{"compound": "Hf0.5Zr0.5O2 (polar orthorhombic Pca2₁) doped with Mg on 3.12% of the cation sublattice and charge-balanced by vacancies on 1.56% of O sites", "system": "(001) epitaxial film, biaxial strain of +3%, alloy modelled by one Zr16Hf15MgO63 SQS, spatially uniform switching by oxygen transit through the metal planes, via Pbcm", "method": "r²SCAN+rVV10", "average anion displacement during polarization switching, measured against the cations [angstrom]": 0.771, "path-averaged dynamical charge of the anion [e]": -2.08}
{"compound": "tetragonal HfO2 (P42/nmc) in which yttrium takes 6.25% of the metal sites by successively filling neighboring metal planes normal to the polar phase's c axis and is compensated by vacancies at 1.56% of the oxygen positions", "system": "Hf30Y2O63 cell at its equilibrium lattice parameters", "method": "HSE06 on r²SCAN+rVV10 geometries", "remark": "not checked against measurements", "calculated electronic band gap (counting any defect levels) [eV]": 6.09}
{"compound": "free-standing (001) slab of tetragonal (P42/nmc) ZrO2 with 6 cation layers", "system": "bare slab, lateral cell dimensions optimized, areas based on the original cut, indices in the 3.6 × 3.6 × 5.2 Å basis", "method": "r²SCAN+rVV10", "remark": "not checked against measurements; the film left that phase as it relaxed, and what it became depends on the search", "first principal in-plane strain εI vs. bulk (positive = tensile) [%]": 7.99, "energy released on relaxing the in-plane lattice parameters [meV per cation]": 121.8}
{"compound": "α-quartz SiO2", "space_group": "P3221", "system": "Hf on Si's site next to interstitial Li, charge 0, spin 1/2, about C2 symmetry, nucleus: O with 2 Si at 1.61 Å, 3.43 Å from the atom with the most spin, mean of 2 alike", "method": "r²SCAN on HSE06 geometries", "remark": "this charge is never the stable one", "¹⁷O quadrupolar coupling constant CQ [MHz]": -5.31, "Voronoi spin population of the atom [electrons]": 0.034}
{"compound": "amorphous multicomponent oxide with In, Ga and Zn cations in a mole ratio of 1:1:2", "system": "Ga atom (bonded to 4 O; 3.59 Å from the defect) at interstitial H (charge -1; as H on metal; nearest metals Ga at 1.6 Å, In at 2.2 Å, Zn at 2.6 Å, Zn at 2.7 Å and Ga at 3.6 Å)", "method": "r²SCAN", "remark": "such values missed their lab check; a learned potential made the glass; usually not the lowest form at this charge; includes a lasting rearrangement of the glass", "quadrupole interaction constant C_Q of the ⁷¹Ga nucleus [MHz]": -10.6, "η (EFG)": 0.49}
{"compound": "CuCl(110)", "system": "ligand transfer Cl* + Ga(CH3)3 → CH3* + GaCl(CH3)2, which hands CH3 to a top Cu atom (originally bonded to 3 Cl), 1.60 nm² cell", "method": "r²SCAN+rVV10", "remark": "other bonds change too; the product has a lower form; the whole slab distorted, so it may not be the real surface", "zero-point correction to ΔEr, non-interacting reactants to non-interacting products [eV]": 0.00}
{"compound": "(110) surface of diamond covered with hydrogen except at the reaction site", "system": "reaction C2H4(g) → C2H4* (addition to dangling bonds; one C atom bonds to the bare site) at a bare C atom, C-H at a neighbouring site, 1.07 nm² periodic surface cell", "method": "r²SCAN+rVV10", "remark": "this method missed its lab check on barriers", "ΔE‡ (from the adsorbed state) [eV]": 0.55, "ETS − E(separated reactants) [eV]": 0.33, "reverse activation energy [eV]": 0.39, "overall energy barrier (largest rise from any state to a later one) [eV]": 0.55}
{"compound": "aqueous cleavage of the Si-O bond of Si(OH)3-OH by HF2⁻ with NH4⁺", "system": "1 M pre-complexed etchant, +3 explicit H2O, associative route", "method": "ωB97M-V/SMD//B3LYP-D4", "remark": "this method missed its lab check", "relative electronic energy of the first intermediate (adduct, separated reactants = 0) [kJ/mol]": -45.8}
{"compound": "N dangling bond (backed by two Si and one Ga) near the interface of Si3N4 on the polar faces of Al0.25Ga0.75N", "system": "1.4 Å into the amorphous Si3N4 from interface 1, the metal face, (0001), of Al0.25Ga0.75N against Si3N4, total charge 0, reaction: N-H → bare N + H on a nearby anion", "method": "HISS", "remark": "one path at one site in one model; a route with other bond changes is lower; not checked against measurements", "ΔE‡ (forward) [eV]": 1.50, "reverse activation energy [eV]": 0.49}
{"compound": "SiHI3 adsorbate on the Co/Si-terminated CoSi2(110) facet", "method": "RPBE//rev-vdW-DF2", "remark": "the same calculation in rev-vdW-DF2 missed its lab check; some starts fell apart, so it may be short-lived", "adsorbate binding energy (negative = attractive) [eV]": 0.19, "ΔE_form with HI, SiH4 and H2 gases as the energy reference [eV]": -1.62}
{"compound": "initially unpassivated molybdenum (211) surface with sulfur adsorbed to an areal density of 8.3 atoms/nm²", "system": "reaction S(g) → S(surface), 0.97 nm^2 surface supercell", "method": "RPBE//r²SCAN+rVV10", "remark": "r2SCAN+rVV10 missed its lab check; a rebuilt layer, which a real surface needn't reach; r2SCAN+rVV10's magnetism here may be an artefact", "mean reaction energy between zero coverage and this coverage [eV]": -5.14}
{"compound": "Ni(CH2CHCH2)2* → Ni(CH2CHCH2)(CH2CHCH)* + H* on I-precovered, Si-terminated NiSi2(111) (5.2 I/nm²)", "system": "cell cross-section 1.15 nm^2", "method": "harmonic transition-state theory on RPBE//rev-vdW-DF2", "remark": "may be too fast, as any rise to the separated fragments isn't counted; the reactant is unbound in this method, so this means little", "decadic logarithm of the forward rate coefficient in s⁻¹ at 200 °C": 4.8, "decadic logarithm of the forward rate coefficient in s⁻¹ at 300 °C": 6.2, "decadic logarithm of the forward rate coefficient in s⁻¹ at 400 °C": 7.3}
{"compound": "aqueous oxidation of the Si-H bond of Si-H at a corner of a ten-atom cage cut from silicon and capped with H, as on a (111) face (a cluster model of silicon) by H2SO5", "system": "3 additional explicit water molecules, 1 M preassociated etchant, single-step oxidation", "method": "ωB97M-V/C-PCM//B3LYP-D4", "remark": "this method missed its lab check; the change with temperature is unreliable; B3LYP-D4 and ωB97M-V disagree, so the saddle may be misplaced; probably too high, as this functional overestimates saddles with a long O-O bond", "log10 of the per-bond transition state theory rate in s⁻¹ at 80 °C with 1 M preformed etchant complex": -10.0, "log10 of the per-bond transition state theory rate in s⁻¹ at 130 °C with 1 M preformed etchant complex": -8.2}
{"compound": "H interstitial near the Si2N2O–Si(001) interface", "system": "4.5 Å into the amorphous Si2N2O from interface 2, bonded to 1 N at charge +1, bonded to 1 N at charge -1, Fermi level at the VBM of Si, against H2 molecules", "method": "HSE06", "remark": "one site in one model; its depth differs with its charge; not checked against measurements", "E^f (q = +1) [eV]": -1.40}
{"compound": "clean W(110)", "system": "C atom (bonded to 3 H and Pt; one of 2 alike) of intact adsorbed Pt(MeCp)Me3, adsorbate coverage of 0.88 per nm²", "method": "RPBE ΔSCF on r²SCAN+rVV10 geometries", "remark": "not checked against measurements; partly dissociated, with a bond stretched by over 18%; at best metastable, as a reacted form is lower", "C 1s BE shift (adsorbate-free surface WF added, ref. C bonded to 3 H and Pt in MeCpPtMe3 gas) [eV]": -1.40}
{"compound": "bare InAs(110)", "system": "band of the antisymmetric Si-C stretch of CH3 bonded to Si (mixed with the rock of CH3 bonded to Si; one mode per cell) at the reacting site after the step SiMe3(NMe2) → SiMe3* + NMe2*, 1.6 nm² cell", "method": "rev-vdW-DF2", "remark": "the product may have lower forms", "average length of the stretching bonds [angstrom]": 1.881}
{"compound": "amorphous Ga2O3", "system": "Ga atom (bonded to 5 O; 3.33 Å from the defect) at interstitial H (charge +1; as a hydroxyl; nearest metals Ga at 2.4 Å, Ga at 2.4 Å, Ga at 2.8 Å, Ga at 3.0 Å and Ga at 3.3 Å)", "method": "LAK on r²SCAN geometries", "remark": "such values missed their lab check; a learned potential made the glass", "quadrupole interaction constant C_Q of the ⁷¹Ga nucleus [MHz]": 17.2}
{"compound": "gallium(III) nitride (GaN)", "system": "(S_N–Cd_Ga) defect complex, +1 charge state, S = 1/2, symmetry close to C1", "method": "DD-PBE0 on HSE06 geometries", "sum of Cd atomic spin populations [electrons]": 0.03, "sum of Ga atomic spin populations [electrons]": -0.03, "sum of N atomic spin populations [electrons]": 0.98, "sum of S atomic spin populations [electrons]": 0.02}
{"compound": "polar orthorhombic (Pca21) ZrO2 with Lu on 6.25% of the cation sites and compensating vacancies on 1.56% of the O sites", "system": "(111) film at +2% biaxial strain, one quasi-random Zr30Lu2O63 cell, lowest unconstrained path found for polarization reversal in 32 formula units", "method": "LDA", "remark": "not checked against measurements", "ferroelectric switching barrier [meV per formula unit]": 11.9}
{"compound": "Ni(CH2CHCH)–NiSi(010) adsorption system (nickel/silicon surface termination, Miller indices in the b < a < c setting)", "method": "rev-vdW-DF2", "net adsorbate charge (Bader partitioning of the electron density) [e]": -1.48, "change in work function due to adsorption of one adsorbate per 1.16 nm² [eV]": -0.40, "highest unscaled harmonic adsorbate frequency ω_max [cm^-1]": 3033}
{"compound": "bare Al(111)", "system": "C atom (bonded to H and 2 C; one of 5 alike) of intact adsorbed aniline, coverage 0.91 per nm²", "method": "PBEsol ΔSCF on r²SCAN+rVV10 geometries", "remark": "not checked against measurements", "core-level C 1s binding-energy shift (relative to C bonded to H and 2 C in gaseous aniline, a mean over 5 such atoms, after adding the adsorbate-free surface's work function) [eV]": -1.08}
{"compound": "an extra Ag atom in hydrogenated amorphous silicon carbide (SiC:H) with 42% H", "system": "Fermi level at mid-gap", "method": "PBEsol on r²SCAN geometries", "remark": "not checked against measurements; the glass is a bond-switching model; no lower charge was tried", "energetically favored charge state [e]": -1}
{"compound": "Re atom occupying an Cu site in amorphous Cu50Zr50", "system": "mean value over the sites sampled", "method": "RPBE on r²SCAN geometries", "remark": "not checked against measurements; a learned potential made the glass; some hops end in hardly any well; only 1 site gave a value; sites were chosen for an easy hop of the host's atom", "vacancy-mediated migration barrier into an adjacent Cu vacancy [eV]": 0.59}
{"compound": "reaction SiH4* → SiH3* + H* on Ni-terminated δ-Ni2Si(100) (axes b < a < c) precovered with 5.7 CO per nm²", "system": "cell cross-section 1.05 nm^2", "method": "harmonic transition-state theory on r²SCAN+rVV10//rev-vdW-DF2", "remark": "the same calculation in rev-vdW-DF2 missed its lab check on clean surfaces' barriers; the layer rearranges into a higher form than its reference, and a lower one may exist; it may split as it lands; no saddle was found on the path", "decadic logarithm of the forward rate coefficient in s⁻¹ at 200 °C": 13.0, "decadic logarithm of the forward rate coefficient in s⁻¹ at 300 °C": 13.1, "decadic logarithm of the forward rate coefficient in s⁻¹ at 400 °C": 13.1}
{"compound": "monolayer GaSe on a polar monolayer of CuBiP2Se6", "system": "√3×√3 on 1×1 cells, rotated by 30°, the polar layer strained to fit, the polar layer's dipole towards GaSe, which lies on its side with the Cu", "method": "optB86b-vdW", "remark": "not checked against measurements", "voltage of the top-side vacuum with respect to the bottom-side vacuum [V]": 0.261}
{"compound": "indium(III) phosphide (InP)", "system": "In_P center, charge -1, spin 1/2, about Cs symmetry, nucleus: In with 3 P at 2.58 Å and 1 In at 2.63 Å, 2.63 Å from the atom with the most spin", "method": "r²SCAN on HSE06 geometries", "Voronoi spin population of the atom [electrons]": 0.003}
{"compound": "clean Ru(10-10)", "system": "etch step HF(g) → F (on 1 Ru) + H (on 3 Ru) (HF breaking its H-F bond), 0.92 nm^2 surface supercell", "method": "RPBE//r²SCAN+rVV10", "remark": "not checked against measurements; its electronic state is in doubt; r2SCAN+rVV10's magnetism here may be an artefact", "E_ads before reaction (negative = bound) [eV]": -0.08, "energy change from the separated reactants to the product [eV]": -0.64}
{"compound": "amorphous GeSe", "system": "reaction Ge-Ge + H2 → Ge-H + H-Ge of one molecule with one Ge-Ge bond, mean over 3 typical bonds", "method": "r²SCAN+rVV10", "remark": "barely checked against measurements; a learned potential made the glass; probably about 0.2 eV too low, to judge by coupled cluster on molecules; many such bonds gave no path; a higher saddle may lie on the way", "Ea (from the molecule's lowest state next to the bond) [eV]": 1.15}
{"compound": "wurtzite AlN", "space_group": "P63mc", "system": "Mg on Al's site next to Mg on Al's site, charge +1, spin 3/2, about C1 symmetry, nucleus: Mg with 4 N at 1.97 to 2.13 Å, part of the defect, 2.05 Å from the atom with the most spin", "method": "PBEsol on HSE06 geometries", "remark": "not a gapped ground state in this method", "²⁵Mg quadrupolar coupling constant CQ [MHz]": -9.98, "Voronoi spin population of the atom [electrons]": 0.035}
{"compound": "Mg/Ta co-substituted Pca2₁ Hf0.5Zr0.5O2 (Mg on 6.25% of cation sites, Ta on 12.5% of cation sites)", "system": "fully relaxed Hf13Zr13Ta4Mg2O64 supercell, one special quasi-random structure", "method": "r²SCAN", "remark": "not checked against measurements", "a-axis lattice parameter [angstrom]": 5.256, "unit-cell edge b [angstrom]": 5.020, "cell length c [angstrom]": 5.059}
{"compound": "ZrN(100), bare before modification, with each of 2.4 N per nm² replaced by 3 Cl", "system": "reaction N(surface) + 3/2 Cl2(g) → 3 Cl(surface) + 1/2 N2(g), 0.84 nm^2 surface supercell", "method": "r²SCAN+rVV10", "remark": "not checked against measurements", "mean reaction energy between zero coverage and this coverage [eV]": -6.34}
{"compound": "bare α-Al2O3(0001)", "system": "F atom (bonded to Si, and to Al of the surface) of intact adsorbed SiF2, coverage 0.73 per nm²", "method": "r²SCAN on r²SCAN+rVV10 geometries", "remark": "partly dissociated, with a bond stretched by over 18%; at best metastable, as a reacted form is lower", "Bader charge on F in the ground state [e]": -0.88, "F Bader charge (core-hole state, incl. hole charge) [e]": -0.07, "Bader electrons gained by the adsorbate upon core-hole creation (overestimates the charge transfer)": 0.19}